Calculated properties

[PET-OMat-S (machine-learned potential)] B4Al4N5P3 (space group Pm): K_0 = 160 GPa